[r2SCAN] Ti2InN, (11-20) film, about 9 Å thick (on the ordered crystal's own axes), with Tl for the outermost In: E_vac − EF = 3.65 eV